Simulation summary

Crystal  Symmetry  Functional  Surface energy per unit area [J/m²]  lab value
alpha-aluminum(III) oxide (01-12) surface  R-3c  r2SCAN meta-GGA  1.94  Al2O3 (R-3c): mean surface energy = 1 J/m² (from equilibrium with liquid nickel, sessile drop)
rhombohedral bismuth selenide Bi₈Se₃ (01-18) surface  R-3m  r2SCAN+rVV10  0.51  -